r2SCAN+rVV10 on rescaled r2SCAN geometries predicts that interstitial P in Mo3Al (Pm-3n) (most stable site, P next to 3 Mo and 2 Al, host Mo displaced off the lattice sites, P taken from PH3 with release of H2) (remark: not checked against measurements) has an E_sol (no ZPE) of 4.23 eV and a ZPE-corrected solution energy (ZPE from r2SCAN) of 4.06 eV.
DFT-r2SCAN gives the point defect Pd_{Al} in cubic AuAl2 (Fm-3m) (rich limits set by the pure elements or spontaneous vacancies, ignoring other compounds) (remark: not checked against measurements) a defect formation energy of dissolved Pd, Au-rich chemical potentials, bulk Pd reference of -0.09 eV and a defect formation energy of dissolved Pd, Al-rich chemical potentials, bulk Pd reference of 0.63 eV.